Compound, Case, Functional, Remark, Ground-state defect charge q for εF at the valence-band maximum of In2O3 (bixbyite) [e]
N on O's site with added H near the interface of amorphous Al2O3 on bixbyite In2O3(001), 7.2 Å into the bixbyite In2O3 from interface 1, HISS, one site in one model; shallow levels aren't counted; the passivant doesn't stay bonded at the defect; a nearby site is lower; a lower state of another sort isn't counted; includes a wider rearrangement of the stack; a more oxidized form may be more stable; its depth differs with its charge, 6